Calculated properties

Formula; Symmetry; Case; Theory; Volume [Å³/atom]
Sn₄HfS₄Se₆; P3m1; +2% (0001) biaxial strain; r²SCAN+rVV10; 25.4
CoRuMo₂; P4/mmm; -; PBEsol; 13.4